{"compound": "CsRbBr2F2", "space_group": "I4mm", "method": "PBEsol", "remark": "without LO-TO splitting", "highest phonon wavenumber at q = 0 (without LO–TO splitting) [cm⁻¹]": 291}
{"compound": "InGa3As2Sb2", "space_group": "Pmm2", "system": "neutral Sb vacancy (next to 2 Ga and 2 In), 32-atom cell", "method": "r²SCAN", "average DOS within approximately ±0.4 eV of the Fermi level [states/eV per atom]": 0.118}
{"compound": "AgPd₂Ti₂(100) slab", "space_group": "No. 127", "system": "14.8 Å thick layer", "method": "r²SCAN+D3(BJ)-ATM", "average DOS within approximately ±0.2 eV of the Fermi level [states/eV per atom]": 1.030}
{"compound": "W₃Nb₄C₃N₄", "space_group": "No. 156", "method": "HSE06", "B_0 [GPa]": 368}